| Crystal | Symmetry | System | measured | Method | Remark | Result |
|---|---|---|---|---|---|---|
| Sr8Ca2B6PN11 | P4mm | - | - | DFT-r2SCAN | - | unit cell dimension a 7.645 Å; cell parameter along the c axis 7.922 Å |
| Ge5Si2 | Cm | B substituting for Si (site 3 of 4), 1 in 12 | - | DFT-r2SCAN | doubtful | substitution energy E_sub 0.98 eV |
| NaBeP | P63/mmc | neutral P-site vacancy (V_P), 54-atom supercell | - | DFT-r2SCAN | - | mean outward relaxation of the nearest neighbours around the defect -0.001 Å; maximum host-atom displacement Δr_max 0.031 Å |
| BeHgS2 | R3m | (11-20) surface, 7.5 Å film | - | DFT-PBEsol | - | VBM depth below vacuum 5.95 eV |
| LaIr2Ge2 | P4/nmm | (100) facet, film 6.4 angstroms in thickness | - | DFT-HSE06 | - | E_vac − EF 3.91 eV |
| CaVAs2O8 | C2/m | (100) surface, 8.0 Å film | - | DFT-PBEsol | - | VBM depth below vacuum 6.98 eV |
| Mg2GeO4 | P-3m1 | - | Mg2GeO4 (phase not stated): bulk modulus = 179 GPa | DFT-HSE06 | - | K0 118 GPa |
| VW3Cr4 | P4/mmm | (110) surface, 4.2 Å film | - | HSEsol | - | N(E) within ~0.2 eV of EF 1.012 states/eV per atom |